Computed values

Calculations on a C atom (in C6H15O3Ti; bonded to 3 H and C; one of 4 alike) of the adsorbed product of the step O-Ti(OiPr)3* + H2O → O-Ti(OH)(OiPr)2* + iPrOH (earlier: Ti(OiPr)4 binds at O-H and loses OiPr as iPrOH) on hydroxylated (-111) surface of monoclinic HfO₂ with 2.3 terminal and 2.3 bridging OH groups per nm² (coverage 0.76 × 10¹⁴ cm⁻²) with r²SCAN on r²SCAN+rVV10 geometries (remark: the product may have lower forms) yield a Bader charge of C (ground state) of 0.06 e, a Bader charge of C (with the core hole, counting its charge) of -1.11 e, an adsorbate's gain of Bader electrons with the core hole (which overstates the charge transfer) of 0.13 and a range of the initial-state C 1s shifts over the like atoms (highest less lowest) of 0.39 eV.